Simulation summary

## Ta6PdPt in Pm-3, No. 200
vdW-DF-cx results
energy relative to the composition-weighted average of Ta3Pt and Ta3Pd in their Pm-3n forms: -2.867 meV atom⁻¹